Simulation summary

## interstitial H in amorphous Sn-Zn oxide (Sn:Zn = 2:1), mean over sites
HSE06 (relaxed in HSE06) results
remark: a learned potential made the glass; not checked against measurements; leaves out levels buried in the valence band, so may be too shallow; some of its traps are shallow in r2SCAN, and may ionise in a larger cell
occupied defect-level position referred to E_CBM (Kohn-Sham), q = -1, as a hydroxyl beside two trapped electrons: -1.08 eV

## gas-phase dissociative electron attachment e⁻ + ScCp2Br → ScCpBr + Cp⁻
r2SCAN-D4//ωB97X-D3(BJ) results
remark: not checked against measurements
thermochemical threshold at 0 K: 2.40 eV

## glassy LaAlO3, reaction Al-O + H2 → Al-H + H-O of one molecule with one Al-O bond, molecule placed beside a representative 1.76 Å Al–O bond prior to reaction, attacked Al with 4 O neighbours, leaving O with 2 Al and 1 La at 113°, 125° to the bond
r2SCAN+rVV10 results
remark: a learned potential made the glass; other bonds change too
separation between the Al under attack and the departing O: 1.77 angstrom
distance between the attacked Al and the attacking H of the molecule: 2.68 angstrom
distance between the attacking H of the molecule and the transferred H: 0.76 angstrom
O(leaving)–H(transferred) distance: 2.55 angstrom

## gaseous CoCp(CO)(NCMe), name: (acetonitrile)(carbonyl)(cyclopentadienyl)cobalt
G0W0@ωB97X-D3(BJ)//ωB97X-D3(BJ) results
remark: not checked against measurements; a ground state's spin is unsure
BE of occupied level 1 (levels counted from the highest, degeneracies grouped): 5.9 eV
BE of occupied level 2 (levels counted from the highest, degeneracies grouped): 6.3 eV
BE of occupied level 3 (levels counted from the highest, degeneracies grouped): 6.9 eV
BE of occupied level 4 (levels counted from the highest, degeneracies grouped): 8.3 eV
BE of occupied level 5 (levels counted from the highest, degeneracies grouped): 8.4 eV
BE of occupied level 6 (levels counted from the highest, degeneracies grouped): 8.8 eV

## a-In-Zn-O (cation ratio In:Zn = 5:1), In atom (bonded to 4 O; to 5 O without the defect; 3.33 Å from the defect) at interstitial H (charge -1; as a hydroxyl; nearest metals In at 2.6 Å, In at 3.0 Å, In at 3.0 Å, In at 3.3 Å and In at 3.3 Å)
DFT (r2SCAN) results
remark: such values missed their lab check, which had only other elements; a learned potential made the glass; the structure isn't a minimum in HSE06; it may ionize in a larger cell; metals trap two of the electrons, and in HSE06 such forms are almost never as stable as charge +1; includes a lasting rearrangement of the glass
C_Q (e²qQ/h) of ¹¹⁵In: -266 MHz
η_Q: 0.74

## hydroxylated wurtzite ZnO(0001) (5.6 bridging OH nm⁻²), reaction O-H* + Ta(NMe2)5 → O-Ta(NMe2)4* + HNMe2 (first ligand exchange), periodic surface cell, 1.08 nm²
transition-state theory on HSE06-D3(BJ)//r2SCAN+rVV10 results
remark: r2SCAN+rVV10 missed its lab check on barriers; the polar slab has an unscreened field; the products lie above the transition state
lg(k/s⁻¹), adsorbed state → TS, at 100 °C: 9.5
lg(k/s⁻¹), adsorbed state → TS, at 200 °C: 10.1
lg(k/s⁻¹), adsorbed state → TS, at 300 °C: 10.6
lg(k/s⁻¹), adsorbed state → TS, at 400 °C: 10.8

## amorphous In-Ga oxide (In:Ga = 1:2), Ga atom (bonded to 4 O; 3.01 Å from the defect) at interstitial H (charge -1; as H on metal; nearest metals Ga at 1.6 Å, Ga at 2.0 Å, Ga at 2.9 Å, Ga at 3.0 Å and In at 3.1 Å)
LAK on r2SCAN geometries results
remark: such values missed their lab check; a learned potential made the glass; usually not the lowest form at this charge
nuclear quadrupole coupling constant C_Q of ⁷¹Ga: 12.8 MHz

## a-Ga-Zn-O (cation ratio Ga:Zn = 1:2), O atom (neighbours Zn at 1.91 Å (which has 4 O), Ga at 1.95 Å (5 O), Zn at 2.01 Å (4 O), Zn at 2.02 Å (5 O)), defect-free, melt-quenched sample 4
r2SCAN ΔSCF results
remark: not checked against measurements; a learned potential made the glass
E_B(O 1s) − ⟨E_B(O 1s, defect-free film)⟩: -0.50 eV